DFT results

1. single Cu adatom on Ir-substituted Mo(110) (Ir in 1/4 of the top layer): r2SCAN+rVV10 (remark: the added element's arrangement is assumed) distance to the nearest Ir atom (at its lowest site) 2.45 Å, height above the clean surface's outermost atom (at its lowest site) 1.70 Å, Bader charge (at its lowest site) -0.15 e, magnitude of its Hirshfeld spin moment (at its lowest site) 0.00 μB
2. a single Ir adatom at an A step (with a square microfacet), with Ru in every second site of its edge, of Ir(111): DFT (PBEsol) (remark: the added element's arrangement is assumed) distance to the nearest Ir atom (at the step's foot) 2.52 Å, Bader charge (at the step's foot) -0.10 e, magnitude of its Hirshfeld spin moment (at the step's foot) 0.00 μB
3. single Mo adatom on one pseudomorphic layer of Ir grown on Ru(0001): r2SCAN+rVV10 (remark: the added element's arrangement is assumed) distance to the nearest Ir atom (at its lowest site) 2.35 Å, height above the clean surface's outermost atom (at its lowest site) 1.77 Å, Bader charge (at its lowest site) 0.81 e, magnitude of its Hirshfeld spin moment (at its lowest site) 0.00 μB, energy in the hcp hollow less that in the fcc hollow -0.277 eV
4. single Cu adatom on Ir-substituted Ta(110) (Ir in 1/4 of the top layer): r2SCAN+rVV10 (remark: the added element's arrangement is assumed) distance to the nearest Ir atom (at its lowest site) 2.49 Å, height above the clean surface's outermost atom (at its lowest site) 1.69 Å, Bader charge (at its lowest site) -0.30 e, magnitude of its Hirshfeld spin moment (at its lowest site) 0.00 μB